DFT results

Hf4SnC2P (space group P-6m2)
functional: r²SCAN
calculated E$_{gap}$: 0.00 eV

YNi8In3 (space group R3m)
functional: r²SCAN
principal component of the electric field gradient at the yttrium site: -1.54 ×10²¹ V/m²
quadrupole asymmetry parameter for yttrium: 0.00

Rb2NaUI6 (space group P21/c)
functional: r2SCAN+U
n(Rb 4p) per atom summed over filled states: 6.0
centre of gravity of the occupied Rb 4p states with respect to the top of the valence band: -11.16 eV
n(U 6d) per atom summed over filled states: 1.8
n(U 5f) per atom summed over filled states: 3.2
centre of gravity of the occupied U 5f states with respect to the top of the valence band: -0.10 eV
n(I 5p) per atom summed over filled states: 5.5

Sn$_2$CuPtLa (space group P2$_1$/m)
functional: r²SCAN
(ρλ)_max (worst transport axis): 24.2 ×10⁻¹⁶ Ω m²

Pt$_2$Pd$_{13}$ (space group P$\bar{1}$)
functional: r²SCAN
μ$_{0M}$: 0.34 T
electron spin polarisation at ε$_F$: -67 %

Sc8Fe2Zn (space group Imm2)
functional: r²SCAN
n(Sc 3d) per atom summed over filled states: 1.9
occupied Sc 3d band centre relative to E$_F$: -1.14 eV
n(Fe 3d) per atom summed over filled states: 6.8
occupied Fe 3d band centre relative to E$_F$: -2.13 eV
n(Zn 3d) per atom summed over filled states: 9.9
occupied Zn 3d band centre relative to E$_F$: -7.18 eV

Ruddlesden–Popper Cd$_2$K$_3$F$_7$
functional: r²SCAN
ab-plane effective electron mass: 0.51 m0
effective electron mass in the c direction: 0.62 m0

LiFeMo2O8 (space group P-1)
functional: r2SCAN+U
Néel temperature T$_N$: 14 K
mean-field ordering temperature: 30 K
Weiss temperature: -36 K
energy span of the magnon dispersion: 3.2 meV
maximum magnon velocity: 1.7 km/s
slowest magnon speed: 0.51 km/s

C$_2$H$_7$NO$_3$S (space group P2$_1$/c)
functional: r2SCAN+rVV10
stiffness coefficient c$_{46}$: 0.0 GPa

SnIn$_2$Mg$_9$ (space group P4/mmm)
functional: r²SCAN
intensity reflection coefficient at 450 nm: 79 %
intensity reflection coefficient at 550 nm: 79 %
intensity reflection coefficient at 633 nm: 79 %
intensity reflection coefficient at 650 nm: 79 %

FeBi$_2$CaO$_6$ (space group R3)
functional: r2SCAN+U
energy above the ground-state hull: 86 meV atom⁻¹
calculated density: 7.26 g/cm^3
formation energy E$_f$ calculated with spin–orbit coupling (SOC): -1.640 eV per atom

Pd$_2$HfLa (space group R$\bar{3}$m)
functional: r²SCAN
plasma frequency ω$_p$: 3.87 eV
RMS Fermi velocity: 4.18 ×10⁵ m/s
bulk resistivity × electron mean free path: 14.5 ×10⁻¹⁶ Ω m²
lowest Drude plasma frequency: 2.89 eV
highest plasma frequency ω$_p$ in any direction: 4.28 eV
ρλ product along the best axis: 12.2 ×10⁻¹⁶ Ω m²

SrEu2Ti2O7 (space group I4/mmm)
functional: r2SCAN shifted to the HSE06 gap
long-wavelength index of refraction: 3.55
clamped-ion dielectric permittivity ε(∞): 12.6
refractive index n (λ = 589 nm): 1.46
long-wavelength Δn: 0.529
birefringence at a wavelength of 589 nm: 0.513
lowest photon energy with direct absorption coefficient α$_{dir}$ ≥ 1 μm⁻¹: 0.77 eV

SrMg5Al2 (space group Immm)
functional: r²SCAN
principal component of the electric field gradient at the strontium site: 4.36 ×10²¹ V/m²
quadrupole asymmetry parameter for strontium: 0.15
magnitude of the Sr quadrupole coupling constant: 32.1 MHz
highest-frequency Sr NQR line: 5.35 MHz
principal component of the electric field gradient at the aluminum site: 0.24 ×10²¹ V/m²
quadrupole asymmetry parameter for aluminum: 0.76

WMgCa$_2$N$_4$ (space group Pmn2$_1$)
functional: r²SCAN
energy above the ground-state hull: 35 meV atom⁻¹
cohesion energy: 5.30 eV per atom
calculated density: 4.64 g/cm^3
formation energy E$_f$ calculated with spin–orbit coupling (SOC): -1.169 eV per atom

Cu$_4$Mg$_2$Ca$_3$ (space group C2/m)
functional: r²SCAN
G: 16.9 GPa
Young's modulus E: 45.1 GPa
Poisson coefficient: 0.33
calculated density: 3.56 g/cm^3
bulk modulus: 44.0 GPa
universal anisotropy: 1.0